We ran r2SCAN shifted to the HSE06 gap on orthorhombic Ca₂SnS₃ (#71) and found that its refractive index along the a axis at 589 nm is 2.82, its n (E ∥ b, λ = 589 nm) is 5.90 and its refractive index for 589 nm light polarised parallel to the c-axis is 2.83.

We ran r2SCAN+U on rhombohedral RaCo₂(AsO₄)₂ (#148) and found that its magnetisation μ0M is 0.39 T.

When LiPdGeO4 (Imma) is calculated with r²SCAN, the Bader volume averaged over Li sites is 3.4 Å^3, the Bader volume averaged over Pd sites is 12.9 Å^3, the Bader volume averaged over Ge sites is 6.2 Å^3 and the Bader volume averaged over O sites is 13.2 Å^3.

When orthorhombic BaAuAmSe₃ (#63) is calculated with r2SCAN+rVV10, the calculated bandgap is 0.0 eV.

We ran r2SCAN+rVV10 on triclinic C₁₂H₂₄MgO₂ (#2) and found that its cell volume per atom is 8 Å^3/atom.

When monoclinic TiNb₅ (#12) is calculated with r²SCAN, the lightness (L*) is 78, the a* is 2, the CIELAB b* is 0.00 and the CIE 1976 a,b chroma is 2.

We ran r²SCAN on cubic Sr₂ZrTiO₆ (#225) and found that its band gap pressure coefficient is 15.9 meV/GPa, its calculated band gap volume deformation potential is -2.83 eV, its calculated direct-gap volume deformation potential aV is -2.83 eV and its K is 178 GPa.

When cubic CaScPdPt (#216) is calculated with r²SCAN, the electron occupation of the 3d subshell per scandium atom is 1.8, the occupied Sc 3d band centre relative to EF is -2.49 eV, the electron occupation of the 4d subshell per palladium atom is 9.5, the occupied Pd 4d band centre relative to EF is -3.25 eV, the electron occupation of the 5d subshell per platinum atom is 9.2 and the occupied Pt 5d band centre relative to EF is -3.45 eV.

When cubic Cu₅Zn₈ (#217) is calculated with r²SCAN, the 11 component of the elastic stiffness tensor in Voigt notation is 229 GPa, the 12 component of the elastic stiffness tensor in Voigt notation is 74.0 GPa and the 44 component of the elastic stiffness tensor in Voigt notation is 62.9 GPa.

When monoclinic SrCa₈Rh₂ (#12) is calculated with r²SCAN, the PDOS(EF) of strontium 4d orbitals per eV per atom of Sr is 1.31, the PDOS(EF) of calcium 3d orbitals per eV per atom of Ca is 0.46 and the PDOS(EF) of rhodium 4d orbitals per eV per atom of Rh is 0.24.

We ran r²SCAN on orthorhombic ZrTi₂Co₂ (#36) and found that its electron occupation of the 4d subshell per zirconium atom is 3.1, its occupied Zr 4d band centre relative to EF is -2.09 eV, its electron occupation of the 3d subshell per titanium atom is 2.9, its occupied Ti 3d band centre relative to EF is -1.97 eV, its electron occupation of the 3d subshell per cobalt atom is 7.9 and its occupied Co 3d band centre relative to EF is -2.12 eV.

When Ca5YAg6 (Cmmm) is calculated with r²SCAN, the interband ε2 at 0.5 eV is 54, the interband ε2 at 0.75 eV is 16, the interband ε2 at 1 eV is 7.0, the interband ε2 at 1.25 eV is 4.3, the interband ε2 at 1.5 eV is 4.2 and the interband ε2 at 2 eV is 9.8.

We ran r2SCAN+rVV10 on Cs2PtI6 (Fm-3m) and found that its CBM effective mass is 0.37 m_e.

When cubic Cs₄PbSn₃Cl₁₂ (#229) is calculated with r2SCAN+rVV10, the cell volume per atom is 34 Å^3/atom.

When tetragonal Sr₂CuO₂(CO₃) (#87) is calculated with r2SCAN shifted to the HSE06 gap, the refractive index in the long-wavelength limit is 1.94, the electronic contribution to the dielectric constant is 3.78, the real refractive index (589 nm) is 2.05, the long-wavelength Δn is 0.270, the birefringence at 589 nm is 0.395 and the V-number is 9.4.

When tetragonal Li₂EuHfF₈ (#82) is calculated with r²SCAN, the energy above the ground-state hull is 2 meV/atom, the cohesive energy is 5.37 eV per atom, the density ρ is 5.66 g/cm³ and the DFT+SOC formation energy is -3.806 eV per atom.

We ran r2SCAN+rVV10 on monoclinic RbAg₃GeS₄ (#11) and found that its electron occupation of the 4p subshell per rubidium atom is 6.0, its centre of gravity of the occupied Rb 4p states with respect to the top of the valence band is -10.99 eV, its electron occupation of the 4d subshell per silver atom is 9.8, its centre of gravity of the occupied Ag 4d states with respect to the top of the valence band is -3.61 eV, its electron occupation of the 4s subshell per germanium atom is 1.2 and its centre of gravity of the occupied Ge 4s states with respect to the top of the valence band is -10.40 eV.

We ran r²SCAN on monoclinic La₄RuZn₂ (#12) and found that its size of the Zn NMR quadrupolar coupling CQ is 8.92 MHz and its highest-frequency Zn NQR line is 2.57 MHz.

We ran r2SCAN+rVV10 on rhombohedral MgCdPo₂ (#160) and found that its formation enthalpy is -0.5 eV per atom.

We ran r2SCAN+rVV10 on orthorhombic CsTlAgCl₄ (#63) and found that its occupied Ag 4d band centre relative to EF is -3.53 eV, its electron occupation of the 3p subshell per chlorine atom is 5.5 and its occupied Cl 3p band centre relative to EF is -2.21 eV.

When Y4BiS2 (Cmcm) is calculated with r2SCAN+rVV10, the (ρλ)_max (worst transport axis) is 59.6 ×10⁻¹⁶ Ω m².

We ran r2SCAN+U on monoclinic Ca₃Co₂Si₄O₁₄ (#15) and found that its energy above the ground-state hull is 41 meV/atom and its density ρ is 3.55 g/cm³.

When tetragonal Ca₂Ni₄InSi₃ (#115) is calculated with r²SCAN, the cell volume per atom is 16 Å^3/atom.

When monoclinic W₃GaAl₃Ge₂ (#5) is calculated with r²SCAN, the interband ε2 at 0.5 eV is 21, the interband ε2 at 0.75 eV is 14, the interband ε2 at 1 eV is 21, the interband ε2 at 1.25 eV is 20, the interband ε2 at 1.5 eV is 16 and the interband ε2 at 2 eV is 17.